Computed values

Q: What does r2SCAN+rVV10 with HSE06 band edges give for Pnma GeSe(100) grown on R-3m TlErS2(0001) (remark: 4f levels left out)?
A: The valence band discontinuity ΔE_v (positive if higher in GeSe) is -0.75 eV and the conduction band discontinuity ΔE_c (positive if higher in GeSe) is -1.24 eV.

Task: estimate the r2SCAN+rVV10 with HSE06 band edges result for P4/nmm NaMgAs(101) grown on R-3m RbLaSe2(10-11).
Answer: valence band discontinuity ΔE_v (positive if higher in NaMgAs) 1.33 eV and conduction band discontinuity ΔE_c (positive if higher in NaMgAs) 0.22 eV

Task: estimate the r2SCAN+rVV10 with HSE06 band edges result for Fm-3m GeTe(100) grown on F-43m SiGe(110).
Answer: valence band discontinuity ΔE_v (positive if higher in GeTe) 0.58 eV and conduction band discontinuity ΔE_c (positive if higher in GeTe) -0.15 eV

Q: What does r2SCAN+rVV10 with HSE06 band edges give for P6_3/mmc Al5C3N(0001) grown on P-3m1 TiS2(0001)?
A: The valence band discontinuity ΔE_v (positive if higher in Al5C3N) is -0.19 eV and the conduction band discontinuity ΔE_c (positive if higher in Al5C3N) is 1.50 eV.

Q: What does r2SCAN+rVV10 with HSE06 band edges give for R3m GeTe(11-20) on Pnma SrHfO3(010)?
A: The valence band discontinuity ΔE_v (positive if higher in GeTe) is 3.30 eV and the conduction band discontinuity ΔE_c (positive if higher in GeTe) is -1.74 eV.

Task: estimate the HSE result for F-43m InAs(110) grown on P-4m2 CdZnTe2(112) [zincblende (110)] (remark: not checked against measurements).
Answer: valence band discontinuity ΔE_v (positive if higher in InAs) 0.05 eV and conduction band discontinuity ΔE_c (positive if higher in InAs) -1.19 eV

Q: What does r2SCAN+rVV10 with HSE06 band edges give for R-3 CaSnO3(0001) grown on I4/mmm K2MgH4(001)?
A: The valence band discontinuity ΔE_v (positive if higher in CaSnO3) is -2.22 eV and the conduction band discontinuity ΔE_c (positive if higher in CaSnO3) is -2.02 eV.

Task: estimate the r2SCAN+rVV10 with HSE06 band edges result for Pbam Ca2SnO4(101) grown on Pm-3m LaAlO3(110).
Answer: valence band discontinuity ΔE_v (positive if higher in Ca2SnO4) -0.22 eV and conduction band discontinuity ΔE_c (positive if higher in Ca2SnO4) -0.61 eV

Q: What does r2SCAN+rVV10 with HSE06 band edges give for Pnma ScAlO3(100) grown on P4_12_12 SiO2(100)?
A: The valence band discontinuity ΔE_v (positive if higher in ScAlO3) is 1.64 eV and the conduction band discontinuity ΔE_c (positive if higher in ScAlO3) is 0.62 eV.

Task: estimate the r2SCAN+rVV10 with HSE06 band edges result for R-3m Cs2O(0001) on Pm-3m CsCl(110).
Answer: valence band discontinuity ΔE_v (positive if higher in Cs2O) 4.45 eV and conduction band discontinuity ΔE_c (positive if higher in Cs2O) 0.13 eV

Task: estimate the r2SCAN+rVV10 result for I-42d ZnSnP2(110) grown on I-42d ZnGeAs2(110) (remark: not checked against measurements).
Answer: valence band discontinuity ΔE_v (positive if higher in ZnSnP2) -0.36 eV and conduction band discontinuity ΔE_c (positive if higher in ZnSnP2) 0.34 eV

Task: estimate the r2SCAN+rVV10 with HSE06 band edges result for R-3m SrZrN2(10-14) grown on C222_1 Y3TaO7(110).
Answer: valence band discontinuity ΔE_v (positive if higher in SrZrN2) 2.63 eV and conduction band discontinuity ΔE_c (positive if higher in SrZrN2) -1.29 eV

Task: estimate the r2SCAN+rVV10 with HSE06 band edges result for P4_2/nmc ZrO2(001) grown on F-43m ZnSe(100).
Answer: valence band discontinuity ΔE_v (positive if higher in ZrO2) -3.86 eV and conduction band discontinuity ΔE_c (positive if higher in ZrO2) -0.51 eV

Task: estimate the r2SCAN+rVV10 with HSE06 band edges result for P6_3mc KSnAs(10-10) grown on I-42d CuAlTe2(001).
Answer: valence band discontinuity ΔE_v (positive if higher in KSnAs) 1.16 eV and conduction band discontinuity ΔE_c (positive if higher in KSnAs) -0.09 eV

Q: What does r2SCAN+rVV10 with HSE06 band edges give for Pbcm CaNb2O4(100) grown on P4mm BaTiO3(100)?
A: The valence band discontinuity ΔE_v (positive if higher in CaNb2O4) is 2.78 eV and the conduction band discontinuity ΔE_c (positive if higher in CaNb2O4) is 1.59 eV.

Task: estimate the r2SCAN+rVV10 with HSE06 band edges result for P-4m2 AlInAs2(100) [zincblende (110)] grown on P4_2/mnm FeGa3(001).
Answer: valence band discontinuity ΔE_v (positive if higher in AlInAs2) -0.38 eV and conduction band discontinuity ΔE_c (positive if higher in AlInAs2) 0.10 eV